{"compound": "Si₀.₅Ge₀.₅ (100) (2×1) dimer-reconstructed surface, one H per dimer atom, with 6.5 extra O/nm²", "system": "recoil ejection of SiO from the surface, kick along the outward normal to the group SiO as a whole with ligands that it shared with its neighbours, which has 2 Si-Si, 1 Si-Ge and 1 O-Si bonds to the surface and whose Si lies 3.56 Å below the highest atom, 1.22 nm² cell at 0 K", "method": "r2SCAN molecular dynamics", "remark": "not checked against measurements", "estimated outward translational kinetic energy of emitted SiO far from the surface, given a recoil of 11.18 eV [eV]": 0.93}